Formula  Symmetry  System  Functional  Remark  Change in total supercell magnetisation on introducing a vacancy [μ_B]
LiSnTe2  C2/c  neutral Sn vacancy  r2SCAN+rVV10  -  0.00
monoclinic AgAuTeS3  P21/m  neutral vacancy on the S sublattice  r2SCAN  -  0.00
rhombohedral Bi8Te3  R-3m  neutral vacancy on the Bi sublattice  r2SCAN  -  0.00
YTi2Pd9  P4/mmm  neutral Pd vacancy  r2SCAN  -  0.00
orthorhombic SrAcRh  Pnma  neutral vacancy on the Sr sublattice  r2SCAN  -  0.00
manganese titanate-I  -  neutral vacancy on the O sublattice  r2SCAN0  -  0.00
trigonal MgZrCl6  P-31c  neutral vacancy on the Cl sublattice  r2SCAN+rVV10  -  1
spinel CdSc2Se4  -  neutral vacancy on the Cd sublattice  r2SCAN+rVV10  -  0.00
rhombohedral Zr4CuC2N  R-3m  neutral vacancy on the N sublattice  r2SCAN  -  0.00
orthorhombic La4Rh3Si  Pmm2  neutral vacancy on the La sublattice  r2SCAN  -  0.61
rhombohedral Sc4TiN4  R-3m  neutral vacancy on the N sublattice  r2SCAN  -  0.00
triclinic InSe3  P1  neutral vacancy on the In sublattice  r2SCAN  -  1
cubic potassium tantalate (KTaO3)  Pm-3m  neutral vacancy on the Ta sublattice  r2SCAN  -  1
Ag2CdGeTe2Se2  C2  neutral Ag vacancy  r2SCAN  -  0.00
trigonal HfTeSe  P3m1  neutral vacancy on the Se sublattice  r2SCAN+rVV10  -  0.00
orthorhombic Cd2ZnSe3  Imm2  neutral vacancy on the Cd sublattice  r2SCAN+rVV10  -  0.00
Zr4N5  C2/m  neutral N vacancy  r2SCAN  -  0.00
orthorhombic Th2AuZn3  Fmmm  neutral vacancy on the Zn sublattice  r2SCAN  -  0.00
tetragonal CuCd2GaS4  I-42m  neutral vacancy on the Cu sublattice  r2SCAN  -  0.92
orthorhombic SnIrO4  Cmmm  neutral vacancy on the O sublattice  r2SCAN  -  0.92
orthorhombic Ti2Sn3O10  Cmm2  neutral vacancy on the Ti sublattice  r2SCAN  -  0.00
Mn3CoSi4  R3  neutral Co vacancy  r2SCAN  -  -1.49
orthorhombic BaSr2Ag  Pnma  neutral vacancy on the Sr sublattice  r2SCAN  -  -4.03
ErFeRu  Imma  neutral Fe vacancy  r2SCAN+rVV10  4f moments left out  -3.61
monoclinic BiInS2  P21/m  neutral vacancy on the Bi sublattice  r2SCAN  -  0.00
Bi2NiMnO6  P21/c  neutral O vacancy  r2SCAN+U  -  2
monoclinic Cu2GeTe2Se  Cc  neutral vacancy on the Se sublattice  r2SCAN  -  0.00
MgMn3O4  Pm-3m  neutral Mn vacancy  r2SCAN+U  -  3
monoclinic vanadium sesquioxide (V2O3)  C2/c  neutral vacancy on the vanadium sublattice  r2SCAN+U  -  1
HgIn2S4  Fd-3m  neutral In vacancy  r2SCAN  -  0.00
monoclinic Y2FeCrO6  P21/c  neutral vacancy on the O sublattice  r2SCAN  -  0.00
CuHg2BSe4  I-4  neutral Cu vacancy  r2SCAN  -  0.00